We ran PBE on CuAu-I-type GaSb0.5As0.5 (under +1.12% shear between [110] and [001]) and found that its average nearest-neighbour interatomic distance is 2.561 Å, its minimum distance from Ga to its nearest neighbors is 2.531 Å and its maximum first-shell Ga–neighbour separation r_max is 2.657 Å.